Computed values

- ZrSi₂C₃ in P3m1: LDA (remark: doubtful) hole conductivity effective mass (directional harmonic mean) 2.127 m_e
- Sc2Ge2Se5 in P-3m1: vdW-DF-cx hole conductivity effective mass (directional harmonic mean) 0.612 m_e
- delafossite ScCuO₂ in R3̄m, at 1.5 gigapascals: PBEsol (remark: doubtful) hole conductivity effective mass (directional harmonic mean) 0.884 m_e
- HfZrTi₂O₈ in Pmmm, (001) biaxial strain, ε = +2%: PBE hole conductivity effective mass (directional harmonic mean) 2.363 m_e, E(ε) − E(0) 15.03 meV/atom, half-trace of the in-plane stress tensor (compression negative) 9.733 GPa
- Cd₃Ga₂SnO₈ in Cm, (100) biaxial strain, ε = -2%: PBE+D3(BJ) (remark: doubtful) hole conductivity effective mass (directional harmonic mean) 2.727 m_e
- wurtzite GaN in P6₃mc, (0001) biaxial strain, ε = -1.5%: PBE+D3(BJ) hole conductivity effective mass (directional harmonic mean) 0.419 m_e, E(ε) − E(0) 6.825 meV/atom, half-trace of the in-plane stress tensor (compression negative) -6.219 GPa; vs lab value: unstrained GaN (hexagonal, P63mc): hole mass = 0.8 m_e (300 K)
- Na₂CuP in Cmcm, -1.2% strain applied along the [100] axis: BLYP+D3 hole conductivity effective mass (directional harmonic mean) 0.599 m_e
- Si₃TiO₈ in Cmmm: AM05+U hole conductivity effective mass (directional harmonic mean) 1.623 m_e
- Ta₂O₅ in Pmm2: PBEsol hole conductivity effective mass (directional harmonic mean) 1.784 m_e
- ScBN₂ in R3m: PBE (remark: doubtful) hole conductivity effective mass (directional harmonic mean) 2.968 m_e
- BaAl₂HfO₆ in P4/mmm, at 20 gigapascals: revTPSS (remark: doubtful) hole conductivity effective mass (directional harmonic mean) 1.667 m_e
- Pb₂HfTiO₆ in Fm3̄m, -1.2% strain applied along the [110] axis: r2SCAN (remark: doubtful) hole conductivity effective mass (directional harmonic mean) 0.473 m_e
- alpha-quartz GeO₂, +0.75% strain applied along the [11̄00] axis: PBEsol (remark: doubtful) hole conductivity effective mass (directional harmonic mean) 5.834 m_e
- Li₂CdSiTe₄ in I4̄, under +2.25% shear between [100] and [001]: PBE hole conductivity effective mass (directional harmonic mean) 0.432 m_e, E(ε) − E(0) 0.782 meV/atom, shear stress τ 0.350 GPa
- Ca₂BiNbO₆ in Pmm2: PBEsol (remark: doubtful) hole conductivity effective mass (directional harmonic mean) 1.172 m_e
- CdHg₂Zn₂S₅ in Imm2: PBEsol hole conductivity effective mass (directional harmonic mean) 0.246 m_e